With r2SCAN, we obtain for a Si dangling bond (backed by two N and one O) with P in place of the Si near the interface of Si4O5N2 on Si(001) (at a depth of 4.1 Å in amorphous Si4O5N2 from interface 1) (remark: one site in one model; shallow levels aren't counted; includes a wider rearrangement of the stack) a stable charge state throughout the Si band gap of 0.00 e.
With r2SCAN, we obtain for an ordinary Si-Si bond near the interface between SiO2 and Si(110) (model 2) (1.9 Å into Si from interface 2, site bonded to 1 O and 3 Si) (remark: one site in one model; shallow levels aren't counted) a stable charge state throughout the Si band gap of 0.00 e.